compound & symmetry & system & method & remark & result \\
\hline
CeInOSe2 & P4/nmm & - & TM & doubtful: it includes the strain energy of another functional's geometry & ΔHf -1.86 eV per atom \\
NiRuAl3 & I4mm & - & vdW-DF & - & calculated band gap 0.00 eV \\
CoPt6Sn & P4/mmm, #123 & (001) in-plane biaxial strain of +2% & PET-OMat-S (machine-learned potential) & - & average volume per atom 15.9 Å^3/atom \\
La2FeRu2Ni & C2/m, #12 & - & GGA-PBEsol & - & magnetic moment 0.40 Bohr magnetons per atom \\
PdNiPtSi2 & Pmc2_1, #26 & (100) in-plane biaxial strain of +1.2% & HSE06 hybrid DFT & - & calculated band gap 0.00 eV \\
CsCu2P & I41/amd & - & HSE06 hybrid DFT & - & calculated smallest direct gap 2.099 eV \\
BaMg2Hg3O6 & C2/m, #12 & - & GGA-PBEsol & doubtful & electron band mass 0.43 m_e \\
Fe2Ir2Co2GaSi & P-4m2, #115 & - & DFT-LDA & without LO-TO splitting & highest phonon wavenumber at q = 0 (without LO–TO splitting) 334 cm^-1 \\
Xe & Fm-3m & at 2 GPa & DFT-LDA & - & electron band mass 0.32 m_e \\
NaCl3 & R-3m & - & r2SCAN meta-GGA & - & average volume per atom 28.3 Å^3/atom \\
Y2TaNbSi2 & P-4m2 & - & MS1 & - & ΔHf -0.58 eV per atom \\
FePd8 & I4/mmm & - & OFR2 & - & magnetic moment 0.66 Bohr magnetons per atom \\
TaMoCo8Al2 & P3m1 & - & SevenNet-l3i5 (machine-learned potential) & - & average volume per atom 12.2 Å^3/atom \\
BeMgHgSe3 & Cm, #8 & - & r2SCAN meta-GGA & - & calculated smallest direct gap 1.649 eV \\
BaFeGeO6 & P312, #149 & keeping the BaRuGeO6 lattice & PBEsol+DMFT & - & maximum dynamically screened moment of a d shell in the paramagnetic state 2.270 μB; largest instantaneous d-shell magnetic moment 2.736 μB \\
Ti4ZnRh & P4/nmm, #129 & under 8 GPa & BEEF-vdW & - & density of states within about 0.4 eV of the Fermi energy 0.725 states/eV per atom \\
Sr2FeCuO4 & C2/m, #12 & under 4.5 GPa & CHGNet 0.3.0 (machine-learned potential) & doubtful: it relaxed to a cell whose proportions differ from the given one's by over 8% & average volume per atom 14.2 Å^3/atom \\
ordered Na0.5Rb0.5LaO2 & P-6m2, #187 & - & GGA-PBEsol & - & crystal density 5.252 g/cm³; average nearest-neighbour interatomic distance 2.528 angstrom; lattice parameter along the a axis 3.667 angstrom; c 12.23 angstrom; Na-site bond length averaged over the 6 nearest neighbours 2.693 angstrom \\
AuCoO2 & P6_3/mmc, #194 & - & PET-OMat-S (machine-learned potential) & - & average volume per atom 11.2 Å^3/atom \\
Ta5W2 & R-3m, #166 & - & GGA-PBEsol & - & lowest Γ-point phonon frequency excluding acoustic modes (imaginary reported as negative) 110.3 cm^-1 \\
ordered In0.75Ga0.25Te & Pmmm, #47 & uniaxial strain ε = -0.8% along [010] & PET-OMAD-S (machine-learned potential) & - & average volume per atom 27.9 Å^3/atom \\
TaMn2Ga & P4/mmm & - & v2-sregTM & - & density of states within about 0.2 eV of the Fermi energy 0.559 states/eV per atom; average Fermi velocity 2.733 10⁵ m/s; spin polarization ratio near the Fermi energy -39.09 %; highest spin magnetic moment among all atomic sites 1.627 μB \\
ordered Ta0.5Nb0.5As & Imm2, #44 & (001) in-plane biaxial strain of +1.2% & GGA-PBEsol & - & average volume per atom 17.3 Å^3/atom \\
Y3CuSe6 & P-1 & - & DFT-LDA & - & density of states within about 0.2 eV of the Fermi energy 0.234 states/eV per atom \\